Calculations on the reaction O-H* + O-Zr(C5H5)(NMe2)2* → (O)2Zr(C5H5)(NMe2)* + HNMe2 (later ligand exchange; following O-H* + ZrCp(NMe2)3 → O-Zr(C5H5)(NMe2)2* + HNMe2; the grafted Zr is bonded to two O of the surface) on m-ZrO2(-111) surface hydroxylated with 4.5 bridge-bonded OH per nm² (1.33 nm² supercell) with transition-state theory on rev-vdW-DF2//r²SCAN+rVV10 (remark: r2SCAN+rVV10 missed its lab check on barriers; a higher saddle may lie on the way; may be largely strain) yield a log₁₀ of the first-order rate constant for barrier crossing at 100 °C, in s⁻¹ of 5.3, a log₁₀ of the first-order rate constant for barrier crossing at 200 °C, in s⁻¹ of 7.0, a log₁₀ of the first-order rate constant for barrier crossing at 300 °C, in s⁻¹ of 8.1 and a log₁₀ of the first-order rate constant for barrier crossing at 400 °C, in s⁻¹ of 8.8.
Calculations on the aqueous conversion of [MnF3(H2O)3]⁻ (distorted octahedral, sextet) to [MnF3(H2O)]⁻ (tetrahedral, sextet) (equation balanced using liquid H2O) with ωB97M-V/SMD//B3LYP-D4 with no outer waters (remark: not checked against measurements) yield a standard ΔG at 25 °C of -15.2 kJ/mol.
With r²SCAN on r²SCAN+rVV10 geometries, we obtain for a surface Ru atom (bonded to 9 Ru, and to Ga of the adsorbate; level with the adsorbate-free surface's top heavy atom; one of 3 alike) beside reacted GaEt3 (split into C2H5Ga (on Ru) and 2 × C2H5 (on Ru)) on clean Ru(0001) surface (at a coverage of 0.99/nm²) (remark: other products may be lower) a net Bader charge of the ruthenium atom in the ground state of -0.17 e and a Bader charge on Ru in the core-hole state, including the charge of the hole of -0.44 e.
With HSE06 on r²SCAN+rVV10 geometries, we obtain for t-phase Hf0.5Zr0.5O2 (P42/nmc) doped with 6.25% Y (cation-site basis) and 3.12% F (anion-site basis) (σ = 0, single SQS configuration, Hf15Zr15Y2O62F2) (remark: not checked against measurements) a calculated E_g (counting any defect levels) of 5.9 eV.
Calculations on the reaction Ti(N(CH3)2)2(NH)* → Ti(N(CH3)2)2N* + H* on N/Ti-terminated TiN(100) with RPBE//rev-vdW-DF2 yield a barrier height from the adsorbed reactant to the transition state of 1.22 eV.
With r2SCAN, we obtain for a freestanding 2.97 nm (111) film of cubic CoSi2 in Fm-3m (29 atomic planes thick, silicon outermost on each side, initially 1.53 Å from the silicon plane beneath, conduction along [10-1] at 300 K, decomposed by atomic-sphere weights) a fraction of the ballistic conductance carried by layer 7 from the top (Si) of 1.1 %, a fraction of the ballistic conductance carried by layer 8 from the top (Si) of 1.2 %, a fraction of the ballistic conductance carried by layer 9 from the top (Co) of 8.7 %, a fraction of the ballistic conductance carried by layer 10 from the top (Si) of 1.1 %, a fraction of the ballistic conductance carried by layer 11 from the top (Si) of 1.2 % and a fraction of the ballistic conductance carried by layer 12 from the top (Co) of 8.6 %.
With r2SCAN, we obtain for an In atom (bonded to 6 O; 2.66 Å from the defect) at interstitial H (charge +1; as a hydroxyl; nearest metals Ga at 2.4 Å, In at 2.4 Å, In at 2.7 Å, Zn at 2.8 Å and Zn at 3.0 Å) in a-InGaZnO (In:Ga:Zn = 2:1:2) (remark: such values missed their lab check, which had only other elements; a learned potential made the glass; the sign means little, as η is near 1) a ¹¹⁵In quadrupole coupling C_Q (eQV_zz/h) of 139 MHz and an EFG asymmetry parameter η of 0.99.
Calculations on rutile-phase TiO2 containing 2 Y in place of Ti and 1 vacant O site per 12 formula units (energetically most favorable arrangement found, stress-free (P1), referred to the ideal rutile cell with a ≤ b) with LDA (remark: not checked against measurements; the rutile cell can't hold a distortion that may lower it) yield a unit cell parameter a of 4.616 Å, a unit cell parameter b of 4.630 Å, a lattice parameter c of 3.054 Å, a V/f.u. of 32.56 Å³ and a largest deviation of α, β or γ from 90° of 4.0 °.
Calculations on decomposition of adsorbed CH2OH to adsorbed CH2 and adsorbed OH on the Rh(211) surface with rev-vdW-DF2 (remark: not checked against measurements) yield a reaction energy at infinite separation of the adsorbed species of -0.62 eV.
Calculations on the gas-phase ion-pair formation e⁻ + MoCp(CO)(NO) → MoCp(CO)⁺ + NO⁻ + e⁻ with r²SCAN-D4//ωB97X-D3(BJ) (remark: not checked against measurements) yield a thermochemical threshold at 0 K of 9.88 eV.
With transition-state theory on r²SCAN+rVV10 (no better than guessing on published processes), we obtain for the initial uptake of tetrakis(ethylmethylamido)hafnium after the inhibitor pyridine (100 Pa; a layer with a one-molecule gap in each cell wherever it stays) on bare Cu(111) as against amorphous SiO2 with 4.1 × 10¹⁴ OH/cm² (precursor supplied at 10 Pa) (remark: this method missed its lab check on sticking probabilities; first steps on ideal surfaces, not a film's selectivity; one patch of a glass that a learned potential made; the slab has a lower form; this approach missed its lab check on selectivity; uptake on Cu(111) is rough; uptake on SiO2 may be too high) a log10 of the ratio of the uptake rate on Cu(111) to that on SiO2 at 150 °C of -15.8, a log10 of the ratio of the uptake rate on Cu(111) to that on SiO2 at 250 °C of -14.4 and a log10 of the ratio of the uptake rate on Cu(111) to that on SiO2 at 350 °C of 0.0.
Calculations on AlN(10-10), with one NH2 on each top Al and one H on each top N, after adsorbing 8.6 HF per nm² (0.93 nm² supercell) with r²SCAN+rVV10 (remark: a rebuilt layer, which a real surface needn't reach) yield a vacuum level shift relative to the unmodified surface, referenced to the electrostatic potential deep in the slab of -0.21 eV.
With r2SCAN, we obtain for an O atom (bonded to 1 In, 1 Ga and 1 Zn; to 1 In, 2 Ga and 1 Zn without the defect; 3.14 Å from the defect) at an O vacancy holding one H (charge +1; as H on metal; the missing O was bonded to 1 In, 1 Ga and 1 Zn; nearest metals Zn at 1.7 Å, Ga at 2.0 Å, In at 2.6 Å, Ga at 3.1 Å and Ga at 3.2 Å) in amorphous In-Ga-Zn oxide (In:Ga:Zn = 1:3:2) (remark: not checked against measurements; a learned potential made the glass; without the cell's charged background, about 0.2 eV higher per unit of positive charge; with the core hole its sign may differ) an initial-state O 1s core-level binding energy shift relative to the O average in the defect-free film of 0.22 eV and an initial-state ΔBE(O 1s) vs. the same atom without the defect of 0.13 eV.
Calculations on an O atom (neighbours Zn at 1.94 Å (which has 4 O), Zn at 1.97 Å (4 O), Zn at 2.13 Å (4 O), In at 2.13 Å (6 O)) in amorphous In-Ga-Zn oxide (In:Ga:Zn = 1:1:4) (defect-free, quenched sample 1, 1 eV broadening, energy scale calibrated to ZnO's measured peak) with r²SCAN with a full core hole (remark: not checked against measurements; a learned potential made the glass) yield an oxygen K-edge photoabsorption cross section at peak 1 of 3 of 1.00 Mb, an O K-edge XAS peak cross-section (peak 2 of 3) of 0.91 Mb and a σ_peak (O K-edge XAS, peak 3 of 3) of 0.45 Mb.
With optB88-vdW//r²SCAN+rVV10, we obtain for Mo(C6H6)2 adsorbed on a full inhibitor layer of acetic acid (bound by AcOH → C2H3O* + O* + ½ H2; 3.9 per nm²) on bare Mo(110) (1.54 nm² cell) (remark: not checked against measurements; a structure isn't fully relaxed) a molecular adsorption energy (negative if bound) of -1.33 eV.
Calculations on the gas-phase reaction [ZnMe(SH)]2 → 2 ZnMe(SH) with ωB97M-V//PBE0-D3(BJ) (remark: not checked against measurements) yield a ΔH_298K of dissociation of 73.7 kJ/mol, a G(products) − G(reactants) at 298 K and 1 bar of 24 kJ/mol, a G(products) − G(reactants) at 500 K and 1 bar of -12 kJ/mol and a G(products) − G(reactants) at 700 K and 1 bar of -47 kJ/mol.
With optB88-vdW//rev-vdW-DF2, we obtain for an adlayer of atomic N on Co/Si-terminated CoSi(100) (1.17 nm² cell) (remark: not checked against measurements) an E_form per adsorbate (mean, 0.9 nm⁻², N2(g) reference) of -0.09 eV and an E_form per adsorbate (mean, 3.4 nm⁻², N2(g) reference) of -0.01 eV.
Calculations on a Zn atom (with a share of the trapped electrons; neighbours O at 1.86, 1.87 and 1.95 Å; nearest metal Zn at 3.09 Å; 2.55 Å from the defect) at an O vacancy (charge 0; the missing O was bonded to 1 In and 3 Zn; nearest metals In at 1.3 Å, Zn at 1.7 Å, Zn at 2.4 Å, Zn at 2.6 Å and Zn at 3.5 Å) in amorphous In-Zn-O with In:Zn = 1:2 with r2SCAN (remark: a learned potential made the glass) yield a n_s(defect) − n_s(no defect) within the same atom's sphere of 0.05.
Calculations on an N atom (in C6H6N; bonded to H and C, and to Ti of the surface) of the adsorbed product of the step OH* + aniline → NHPh* + H2O on (001)-oriented anatase TiO2 after surface hydroxylation (4.7 × 10¹⁴ terminal OH groups/cm²) (at a coverage of 0.78/nm²) with HSE06 ΔSCF on r²SCAN+rVV10 geometries (remark: the real surface's full reconstruction is left out; the product may have lower forms) yield a N 1s binding energy (referenced to the vacuum level of the adsorbate-free surface, calibrated to one measured line) of 403.04 eV.
Calculations on a regular Si-Si bond with added S near the interface of nitrided SiO2 on Si(001) (located in Si, interface 1 at a distance of 1.2 Å) with r2SCAN (remark: one site in one model; shallow levels aren't counted) yield a thermodynamically stable charge state across the entire band gap of Si of 0.00 e.
Calculations on an O atom (bonded to 2 Ga and 1 Zn at 1.83 to 1.96 Å) in amorphous In-Ga-Zn oxide (In:Ga:Zn = 1:3:6) (defect-free, quenched sample 1) with LAK on r²SCAN geometries (remark: such values missed their lab check; a learned potential made the glass) yield a ¹⁷O NMR quadrupolar coupling parameter C_Q of 5.84 MHz.
Calculations on Ti on Si's site next to a vacancy of C in 4H-SiC in P63mc (4H polytype, charge +1, spin 1/2, on the hexagonal site of C and the quasi-cubic site of Si, about Cs symmetry, nucleus: C with 4 Si at 1.86 to 1.89 Å, 3.64 Å from the atom with the most spin, mean of 2 alike) with r²SCAN on HSE06 geometries yield a net unpaired spin inside the atomic Voronoi polyhedron of 0.027 electrons.
Calculations on the aqueous conversion of [SnF(H2O)3]⁺ (distorted seesaw, singlet) to [SnF(H2O)2]⁺ (trigonal pyramidal, singlet) (balanced by liquid water) with r²SCAN-D4/SMD//B3LYP-D4 with no outer waters (remark: not checked against measurements) yield a standard ΔG at 25 °C of 6.3 kJ/mol.
With r2SCAN, we obtain for fluorine interstitial (F_i) in low-density amorphous InGaZnO4, density 4.75 g/cc (fluoride site at q = -1, F–In bond lengths 2.16 and 2.24 Å, Fermi level at the CBM, referenced to ½F2) (remark: a learned potential made the glass; not checked against measurements; one site in one model) an E^f (q = -1) of -3.31 eV.